V₂Pd₃ [Cmcm, no. 63], (110)-oriented surface, 8.9 Å film by MEAM (force field) => surface energy 2.30 J m-2
BaSrZn₂Sn₂ [P3̄m1, no. 164], (112̄0)-oriented surface, 9.2 Å film by DFT (r2SCAN) => surface energy 0.81 J m-2
Hf5Zn [P4/mmm], neutral Zn vacancy, 24-atom cell by DFT-PBEsol => average DOS within approximately ±0.4 eV of the Fermi level 1.135 states/eV per atom
Pd₃SbO₈ [R3̄m, no. 166], neutral vacancy on the oxygen sublattice (next to 2 Pd and 1 Sb), 24-atom cell, from the pure elements by hybrid DFT (HSE06) (remark: doubtful: it includes the strain energy of another functional's geometry) => defect formation enthalpy ΔHf 0.93 eV
HfVSe₄ [P2₁/m, no. 11], two-dimensional structure, 1 layer by r²SCAN+D3(BJ) => net magnetization 0.20 μ_B/atom
Ta4CuGa [I422], neutral Ta-on-Ga antisite, 24-atom cell, from the pure elements by DFT-PBEsol => defect formation enthalpy ΔHf 2.83 eV
Fe₆Co₃Pt₄Ni₃ [Cmmm, no. 65] by PBEsol+DMFT => largest long-lived d-shell local moment in the paramagnetic state 2.556 μ_B, largest unscreened (instantaneous) d-shell local moment 2.793 μ_B
ordered In₀.₅Al₀.₅Se [C2/c, no. 15], (001)-oriented surface, 9.8 Å film by DFT (r2SCAN) => valence band maximum below the vacuum level 5.13 eV
Ni₆ZnSn [P6̄m2, no. 187], substitutional iron on the nickel site (site 2 of 2), 1 in 18 by hybrid DFT (HSE06) (remark: doubtful: the cell isn't fully relaxed) => average DOS within approximately ±0.4 eV of the Fermi level 0.258 states/eV per atom, spin polarization near the Fermi level -8.49 %, net μ_spin per cell 13.56 μ_B, largest single-site spin moment (m_max) 3.288 μ_B
Ta₂NbSi₂ [P4/mbm, no. 127], substitutional tungsten on the niobium site, 1 in 6 by DFT (LDA) (remark: doubtful: it includes the strain energy of another functional's geometry) => ΔE_sub 0.80 eV
TaW3SSe7 [Pm], neutral Se vacancy (site 1 of 7), 24-atom cell, from the pure elements by DFT (r2SCAN) (remark: doubtful: it includes the strain energy of another functional's geometry) => defect formation enthalpy ΔHf 3.26 eV
K₅F₄Cl [R3̄m, no. 166], neutral vacancy on the chlorine sublattice, 40-atom cell, from the pure elements by DFT-PBEsol => defect formation enthalpy ΔHf 4.44 eV
BaIrIn₂ [Cmcm, no. 63], (110)-oriented surface, 8.2 Å film by DFT (LDA) => WF 3.64 eV
Nb₃WSi₂C₆ [P3m1, no. 156], substitutional molybdenum on the niobium site (site 1 of 3), 1 in 9 by hybrid DFT (HSE06) (remark: doubtful: the average over energy may be far from the value at the Fermi level itself, and can even change the other way) => average DOS within approximately ±0.4 eV of the Fermi level 0.324 states/eV per atom
Rb₂PdN₂O₄Cl₂ [Cmce, no. 64], substitutional sulfur on the oxygen site, 1 in 16 by hybrid DFT (HSE06) => ΔE_sub 1.91 eV
Mg14ZrAl [Amm2], Pb substituting for Mg (site 5 of 7), 1 in 28 by DFT-PBEsol => ΔE_sub -0.23 eV